monoclinic Hf₂TiVO₈ (space group Pm, no. 6); PBE; unit-cell parameter a: 6.222 Å; cell parameter along the b axis: 3.881 Å; c: 9.238 Å; ρ: 4.349 g/cm3; avg. NN distance r_NN: 1.876 Å; ∠(a, c) of the conventional cell: 91.93 °
Ti4CrMoN6 (space group C2/m), +2.4% uniaxial strain along [100]; PBEsol; unit-cell parameter a: 5.266 Å; cell parameter along the b axis: 8.850 Å; c: 5.108 Å; ρ: 6.280 g/cm3; avg. NN distance r_NN: 2.076 Å; shortest Mo–neighbor distance in the first coordination shell: 2.142 Å
hexagonal PbHgSe₂ (space group P-6m2, no. 187), at 0.5 GPa; PBE+D3(BJ); unit-cell parameter a: 4.320 Å; c: 16.40 Å; ρ: 7.088 g/cm3; avg. NN distance r_NN: 2.718 Å; shortest Pb–neighbor distance in the first coordination shell: 2.854 Å; longest Pb–X distance (X = first-shell neighbor): 2.854 Å
WGeSi (space group I4mm), +1.5% biaxial strain in the (001) plane; PBEsol; unit-cell parameter a: 3.306 Å; c: 7.964 Å; ρ: 10.86 g/cm3; avg. NN distance r_NN: 2.622 Å; shortest Ge–neighbor distance in the first coordination shell: 2.610 Å; longest Ge–X distance (X = first-shell neighbor): 2.711 Å
orthorhombic Cs₂Pb₂Cl₃IBr₂ (space group Pmm2, no. 25), +1% biaxial strain in the (001) plane; PBEsol; unit-cell parameter a: 5.632 Å; cell parameter along the b axis: 6.145 Å; c: 11.54 Å; ρ: 4.460 g/cm3; avg. NN distance r_NN: 3.074 Å; shortest Pb–neighbor distance in the first coordination shell: 2.793 Å
trigonal Hg₂AsCl (space group P3m1, no. 156); PBE; unit-cell parameter a: 4.543 Å; c: 7.253 Å; ρ: 6.553 g/cm3; avg. NN distance r_NN: 2.671 Å
hexagonal Mn₆GaSn (space group P-6m2, no. 187); PBE (remark: not the ground state); unit-cell parameter a: 5.339 Å; c: 4.220 Å; ρ: 8.258 g/cm3; avg. NN distance r_NN: 2.519 Å
HfSSe (space group P21/m), +0.8% uniaxial strain along [001]; PBE+D3(BJ); unit-cell parameter a: 5.963 Å; cell parameter along the b axis: 3.655 Å; c: 6.374 Å; ρ: 6.923 g/cm3; avg. NN distance r_NN: 2.576 Å; shortest Hf–neighbor distance in the first coordination shell: 2.530 Å
orthorhombic Ti₂NF₂Cl (space group Pmmm, no. 47); PBEsol; unit-cell parameter a: 3.032 Å; cell parameter along the b axis: 3.895 Å; c: 6.706 Å; ρ: 3.842 g/cm3; avg. NN distance r_NN: 2.067 Å; shortest F–neighbor distance in the first coordination shell: 1.962 Å
orthorhombic TiNbSiGe (space group Pmmm, no. 47); PBEsol; unit-cell parameter a: 3.578 Å; cell parameter along the b axis: 4.592 Å; c: 7.535 Å; ρ: 6.480 g/cm3; avg. NN distance r_NN: 2.579 Å; shortest Ge–neighbor distance in the first coordination shell: 2.555 Å
cubic NiFe (space group Pm-3m, no. 221); PBEsol; unit-cell parameter a: 2.807 Å; ρ: 8.595 g/cm3; avg. NN distance r_NN: 2.431 Å [expt.: NiFe (tetrataenite, P4/mmm): density = 8.28 g/cm³]
tetragonal bismuth pentafluoride (BiF₅) (space group I4/m, no. 87); PBE+D3(BJ) (remark: doubtful); unit-cell parameter a: 6.572 Å [expt.: a = 6.565, c = 4.23 Å (tetragonal)]